First-principles data

compound	space group	system	functional	remark	result
MgCdSn2Se4	Cmmm, No. 65	substitutional chlorine on the selenium site (next to 1 Cd, 1 Mg and 4 Sn), 25% Cl doping	PBE	doubtful	DOS near E_F (about ±0.4 eV) 0.287 states/eV per atom
Th3B2C3	P2/m	S substituting for B, 1 in 8	r2SCAN	-	DOS near E_F (about ±0.4 eV) 0.288 states/eV per atom
Heusler LuAu2In	-	substitutional aluminum on the indium site, 12.5% Al doping	LDA	-	DOS near E_F (about ±0.4 eV) 0.367 states/eV per atom
LiRh	P-6m2, No. 187	-	LDA	doubtful	DOS near E_F (about ±0.4 eV) 0.672 states/eV per atom
Ti3W2Si3	P6_3/mcm, No. 193	-	optB88-vdW	doubtful: the average over energy may be far from the value at the Fermi level itself, and can even change the other way	DOS near E_F (about ±0.4 eV) 0.700 states/eV per atom
Ni5Te8	P-3m1, No. 164	substitutional iodine on the tellurium site (3-fold site), 6.25% I doping	PBEsol	-	DOS near E_F (about ±0.4 eV) 0.634 states/eV per atom
Be3FeCoZn3	P-4m2	-	vdW-DF-cx	-	DOS near E_F (about ±0.4 eV) 0.504 states/eV per atom; spin polarisation in the vicinity of the Fermi level -11.28 %; maximum local spin moment 1.682 Bohr magnetons
L12 scandium trialuminide	-	substitutional titanium on the scandium site, 12.5% Ti doping	LDA	-	DOS near E_F (about ±0.4 eV) 0.334 states/eV per atom